RhNi₂Ca₂ (Immm) / DFT-r2SCAN / optical absorption per unit volume of a small spherical particle in water between 400 and 700 nm: 16 μm²/μm³ / optical absorption per unit volume of a small spherical particle in water between 700 and 1350 nm: 5.2 μm²/μm³
PuU₃Cs₂O₁₂ (R3̄m) / r²SCAN+U / minimum U–O interatomic distance: 2.01 Å / minimum Pu–O interatomic distance: 2.22 Å / minimum Cs–O interatomic distance: 3.46 Å
V₄Cu₃O₁₂ (Cm) / DFT-HSE06 / theoretical band gap E_g: 0.60 eV
AuPd₂Mg (Fm3̄m) / DFT-r2SCAN / optical reflectivity R at 450 nm: 54 % / optical reflectivity R at 550 nm: 56 % / optical reflectivity R at 633 nm: 62 % / optical reflectivity R at 650 nm: 64 %
CdLiPS₄ (I4̄) / DFT-r2SCAN / electric field gradient (EFG) V_zz at phosphorus nuclei: 0.25 ×10²¹ V/m² / asymmetry parameter of the electric field gradient at P: 0.00 / electric field gradient (EFG) V_zz at sulfur nuclei: 18.5 ×10²¹ V/m² / asymmetry parameter of the electric field gradient at S: 0.43 / magnitude of C_Q(S): 31.0 MHz / highest ν_NQR(S): 16.0 MHz
BiSnPt₆ (P4/mmm) / DFT-r2SCAN / imaginary part of the interband dielectric function at 0.5 eV: 31 / imaginary part of the interband dielectric function at 0.75 eV: 27 / imaginary part of the interband dielectric function at 1 eV: 25 / imaginary part of the interband dielectric function at 1.25 eV: 16 / imaginary part of the interband dielectric function at 1.5 eV: 17 / imaginary part of the interband dielectric function at 2 eV: 35
MoSrKF₆ (P3̄1c) / r²SCAN+U / valence band edge splitting ΔE_v between spin channels: 3.08 eV / opposite-spin conduction band edge above the CBM: 0.16 eV
C₆H₂₂BiCl₆N₃O (P1̄) / r²SCAN+rVV10 / convex hull distance ΔE_hull: 52 meV/atom / E_coh per atom: 3.76 eV/atom / mass density: 2.25 g cm⁻³ / spin-orbit-corrected formation energy per atom: -0.537 eV/atom
half-Heusler PtHfGe / DFT-r2SCAN / average partial charge on hafnium by Bader partitioning: 1.87 e / average partial charge on platinum by Bader partitioning: -1.74 e / average partial charge on germanium by Bader partitioning: -0.13 e
Pd₂SrAs₂ (I4/mmm) / DFT-r2SCAN / optical reflectivity R at 450 nm: 46 % / optical reflectivity R at 550 nm: 44 % / optical reflectivity R at 633 nm: 51 % / optical reflectivity R at 650 nm: 49 %
Mn₄NiO₈ (C2/m) / r²SCAN+U / hole effective mass m_h* at 22° from the (001) normal: 1.1 m_0 / m_h* along [101̄]: 4.3 m_0 / b-axis hole effective mass: 5.4 m_0
Cu3TiS4 (P-43m) / DFT-r2SCAN / bulk modulus K: 39 GPa
TlAgPuS3 (Cmcm) / DFT-r2SCAN / Bader volume averaged over Tl sites: 30.1 Å³ / Bader volume averaged over Ag sites: 19.2 Å³ / Bader volume averaged over Pu sites: 18.8 Å³ / Bader volume averaged over S sites: 27.2 Å³
BaHfAs₂O₈ (P3̄) / DFT-r2SCAN / density-of-states mass of conduction electrons: 0.49 m_0 / effective density of states in the conduction band at 300 K: 8.7e+18 cm⁻³ / gap to the next-higher conduction band: 0.89 eV / hole effective mass: 4.7 m_0 / m_h* (DOS): 6.9 m_0 / valence-band effective DOS at 300 K: 4.5e+20 cm⁻³
CrMoF6 (R-3) / DFT-HSE06 / largest sphere-integrated Cr moment magnitude: 2.40 Bohr magnetons / largest sphere-integrated Mo moment magnitude: 1.76 Bohr magnetons
AuSb₂Se (Pmmm) / DFT-r2SCAN / optical absorption per unit volume of a small spherical particle in water between 400 and 700 nm: 9.0 μm²/μm³ / optical absorption per unit volume of a small spherical particle in water between 700 and 1350 nm: 2.7 μm²/μm³
Zn₈Au₃Ba₃ (C2/m) / DFT-r2SCAN / real part of the dielectric function at 633 nm: -9.6 / ε″(633 nm): 15
CeU3O8 (Cmmm) / r²SCAN+U / N(E_F): 0.088 per eV per atom
InMnCdCl₅ (C2/c) / r²SCAN+U+rVV10 / convex hull distance ΔE_hull: 62 meV/atom / mass density: 3.48 g cm⁻³
RuNiLi₄O₆ (C2) / DFT-HSE06 / theoretical smallest direct gap: 2.56 eV
Cu2NiGeO4 (Fmm2) / r²SCAN+U / copper 3d density of states at the Fermi energy per eV per copper atom: 0.38 / nickel 3d density of states at the Fermi energy per eV per nickel atom: 0.018 / germanium 4s density of states at the Fermi energy per eV per germanium atom: 0.003 / germanium 4p density of states at the Fermi energy per eV per germanium atom: 0.003 / oxygen 2p density of states at the Fermi energy per eV per oxygen atom: 0.048
SnTlPt₆ (P4/mmm) / DFT-r2SCAN / Fermi-level density of states g(E_F) in the presence of SOC: 0.46 per eV per atom
USCl₃ (Imma) / r²SCAN+rVV10 shifted to the HSE06 gap / RI at 589 nm (along a): 2.61 / b-axis refractive index at 589 nm: 2.27 / refractive index along the c axis at 589 nm: 2.11
RuCeGe₃ (Pm3̄n) / DFT-r2SCAN / atomic volume: 18.5 Å³/atom